{"formula": "orthorhombic Al3InSb4", "sg": "No. 25", "case": "+1.6% uniaxial strain parallel to [100]", "xc": "r²SCAN", "length of lattice vector a [angstrom]": 4.503, "unit cell dimension b [angstrom]": 8.866, "cell length c [angstrom]": 6.213, "theoretical density [g/cm³]": 4.571, "avg. NN distance rNN [angstrom]": 2.693, "shortest Al–X distance (X in the first shell) [angstrom]": 2.668}